DFT results

Formula & Symmetry & System & Functional & Remark & Result \\
\hline
CaTlTeI & - & iodine-site selenium in a sheet, 1 out of 9 & DFT-r2SCAN & doubtful & ionisation energy 6.19 eV \\
RbMgIrCl6 & P312 & (11-20) surface, 6.3 Å film & HSEsol+SOC & - & calculated band gap 2.32 eV \\
GdS2 & P21/c & (001) surface, 3.9 Å film & PBEsol+SOC & - & ionisation energy 6.07 eV \\
tetragonal Ca2Ag(100) surface & I4/mmm & d_slab = 3.7 Å & r2SCAN+SOC & - & vacuum work function 3.27 eV \\
Hf2Zr2Nb3N7 & C2/m & (100) surface, 9.9 Å film & DFT-r2SCAN & - & vacuum work function 3.07 eV \\
rhombohedral Ra2AsI(11-20) surface & R-3m & d_slab = 4.9 Å & DFT-HSE06 & - & surface formation energy 0.38 J m⁻² \\
monoclinic Ir8Rh2Co & C2/m & - & HISS & - & magnetic moment 0.29 μ_B/atom \\
Y2Sc3 & I4/mmm & (110) surface, 9.5 Å film & DFT-PBEsol & - & near-Fermi-level density of states (DOS, window half-width ≈ 0.2 eV) 2.381 states/eV per atom \\
tetragonal Ni4InSn6(001) surface & I-42m & d_slab = 9.4 Å & DFT-r2SCAN & - & near-Fermi-level density of states (DOS, window half-width ≈ 0.2 eV) 0.548 states/eV per atom \\
orthorhombic Hg3SeTe2 & Imm2 & - & Stillinger-Weber (force field) & - & cell volume per atom 31.8 Å³/atom \\
LiV3O8 & P21/m & - & DFT-HSE06 & - & calculated maximum gap around the Fermi energy 2.971 eV; calculated energy of the lowest unoccupied state relative to the highest occupied state 2.971 eV \\
GaPOS3 & P1 & neutral O vacancy, 36-atom cell, from the pure elements & DFT-PBEsol & - & formation enthalpy 3.60 eV \\
orthorhombic Cd2SnO4 (dicadmium stannate) & Pbam & tin-site rhenium, 1 out of 4 & DFT-PBEsol & doubtful: the moment doesn't fit the electron count, so bands are partly filled on this k-mesh & calculated maximum gap around the Fermi energy 0.669 eV; calculated energy of the lowest unoccupied state relative to the highest occupied state 0.000 eV \\
orthorhombic TiMoNi2Al4 & Pmm2 & neutral molybdenum on the titanium site, 32-site supercell, all Δμ = 0 relative to the elemental phases & DFT-PBEsol & - & formation enthalpy 0.60 eV \\
tetragonal Hf4CoBi2(100) surface & I4/mcm & d_slab = 10.9 Å & DFT-HSE06 & - & near-Fermi-level density of states (DOS, window half-width ≈ 0.2 eV) 0.760 states/eV per atom \\
1T-titanium(IV) telluride & P-3m1 & - & v2-sregTM & - & near-Fermi-level density of states (DOS, window half-width ≈ 0.4 eV) 0.501 states/eV per atom \\
cubic Y2PdGa(110) surface & Fm-3m & d_slab = 5.0 Å & DFT-HSE06 & doubtful: it includes the strain energy of another functional's geometry & surface formation energy 1.06 J m⁻² \\
rhombohedral Mg2ZrTiO6 & R3 & - & SevenNet-0+D3(BJ) (machine-learned potential) & - & heat of formation -3.09 eV/atom \\
BaSrPtGe & R3m & - & HSE12s & - & near-Fermi-level density of states (DOS, window half-width ≈ 0.2 eV) 0.523 states/eV per atom; Fermi-surface average of v_F 3.533 10⁵ m/s \\
hexagonal Hf2S (dihafnium sulfide) & P6_3/mmc & hafnium-site niobium, 1 out of 16 & DFT-PBEsol & - & near-Fermi-level density of states (DOS, window half-width ≈ 0.4 eV) 0.532 states/eV per atom \\
hexagonal NaBC & P6_3/mmc & boron-site germanium, 1 out of 18 & LAK & doubtful: it includes the strain energy of another functional's geometry & ΔE_sub 3.70 eV \\
hexagonal BaAg2Al(10-10) surface & P6_3/mmc & d_slab = 4.0 Å & HSE03+SOC & doubtful: it includes the strain energy of another functional's geometry & surface formation energy 0.81 J m⁻² \\
monoclinic calcium dicarbide-III & - & carbon-site germanium (4-fold site), 1 out of 48 & DFT-PBEsol & - & ΔE_sub 2.06 eV \\
Ti2FeIn & - & (110)-oriented film, ca. 8 Å thick, in the ordered crystal's own setting & DFT-r2SCAN & - & vacuum work function 4.46 eV \\